D03 Fe3Ga [Fm-3m] by GGA-PBEsol => density of states within about 0.4 eV of the Fermi energy 0.995 states/eV per atom, spin polarization near the Fermi level -24.30 %, largest local spin magnetic moment μ_spin 2.410 Bohr magnetons; vs measured: ordered moment = 2.18 μB (for Fe, 298 K, site D)
intermetallic LaInAl [P31m, No. 157], silver incorporated on the indium sublattice, 1 in 9 by r²SCAN => substitutional energy 0.51 eV
eta-Mn3N2 [I4/mmm], (101) surface, 5.4 Å film by GGA-PBEsol (remark: not the ground state; doubtful) => calculated energy gap 0.00 eV
LaY5P6 (lanthanum yttrium phosphide) [C2/m, No. 12] by r²SCAN => density of states within about 0.4 eV of the Fermi energy 0.083 states/eV per atom
intermetallic Hf2Au3(100) slab [P4/nmm, No. 129], 8.8 Å film by HSE => calculated energy gap 0.00 eV
TiMoZrSe3Te3 [Cm, No. 8] by rev-vdW-DF2 (remark: doubtful: the cell and its end members may not have kept one structure) => energy of mixing ΔE_mix (reference states: Mo2TiSe3Te3 and Zr2TiSe3Te3, both in space group Cm) 78.50 meV atom⁻¹
Al3PO7 [R3m], neutral Al vacancy, 33-atom cell by vdW-DF-C09 => total magnetization of the cell 3 Bohr magnetons, largest local spin magnetic moment μ_spin 0.653 Bohr magnetons
Mg5SSe4 [Imm2, No. 44] by GGA-PBEsol => cell volume per atom 25.4 Å³ per atom
TaHfS2Se2 [C2/m, No. 12], phosphorus incorporated on the sulfur sublattice, 1 in 12 by HSE06+D3(BJ) => density of states within about 0.4 eV of the Fermi energy 0.265 states/eV per atom
NiPo(10-10) slab [P63/mmc, No. 194], 10.8 Å film by HSE12s => calculated energy gap 0.00 eV
intermetallic Gd2Pd2In(100) slab [P4/mbm, No. 127], 3.8 Å film by PBEsol+SOC => WF 2.96 eV
intermetallic MoPtPd, (110)-oriented slab, about 11 Å thick (on the ordered crystal's own axes), with Ni for the outermost Pd by GGA-PBEsol => density of states within about 0.2 eV of the Fermi energy 0.920 states/eV per atom